Computed values

Na6(PF6)F6 (P-1, triclinic) / HSE06 hybrid DFT / computed band gap: 2.20 eV
Lu3BiSn4O14 (R-3m) / r2SCAN meta-GGA / computed band gap: 3.58 eV
Ba3In2(AsO4)4 (P21/c, monoclinic) / r2SCAN meta-GGA / computed band gap: 3.84 eV
Ba3SrPtBi2 (Immm, orthorhombic) / HSE06 hybrid DFT / computed band gap: 0.77 eV
Zr2PdGe2 (C2/m, monoclinic) / HSE06 hybrid DFT / computed band gap: 0.00 eV
Sr16Cu8O23 (P-1, triclinic) / HSE06 hybrid DFT / computed band gap: 2.59 eV
CuPtPSe2 (Cmc21, orthorhombic) / HSE06 hybrid DFT / computed band gap: 0.14 eV
IrPtIn2 (P4/mmm, tetragonal) / r2SCAN meta-GGA / computed band gap: 0.00 eV
Mg5VO6 (C2/m, monoclinic) / GW (G0W0@r2SCAN) / computed band gap: 3.86 eV
PtSnO4 (Cmmm, orthorhombic) / HSE06 hybrid DFT / computed band gap: 1.44 eV
C9H3BCl4F2N2 (P-1, triclinic) / HSE06 hybrid DFT / computed band gap: 2.00 eV
CaHf8S16 (P-3m1, trigonal) / HSE06 hybrid DFT / computed band gap: 0.00 eV